Formula	Space group	System	Method	Result	lab value
boron nitride	Fmm2	freestanding sheet, 4 layers thick	HSE06@PBE	E_vac − E_CBM 1.56 eV	BN (cubic, F-43m): electron affinity -0.3 eV
ordered Hf₀.₂Zr₀.₈N	I4/m	point defect Nᵢ×, 30-atom simulation cell	GGA-PBEsol	electronic density of states near the Fermi level (within about 0.4 eV) 0.274 states/eV per atom	-